Simulation summary

Q: What does r2SCAN+rVV10 give for the reaction As-Se + HF → As-F + H-Se of one molecule with one As-Se bond in glassy As₂Se₃ (at one 2.49 Å bond picked for a low transition state, with the attacked As bonded to 3 Se, and the leaving Se to 2 As at an angle of 90° to the bond, before the molecule comes) (remark: a learned potential made the glass)?
A: The Bader charge of the attacked As is 0.60 e and the Bader charge of the leaving Se is -0.36 e.